Q: What does a collision-limit estimate on ωB97M(2)//PBE0-D3(BJ) give for the gas-phase reaction GaF3(PMe3) → GaF3 + PMe3 (remark: not checked against measurements)?
A: The upper bound on log10(k∞/s⁻¹) at 200 °C is 0.2, the upper bound on log10(k∞/s⁻¹) at 300 °C is 3.3 and the upper bound on log10(k∞/s⁻¹) at 400 °C is 5.4.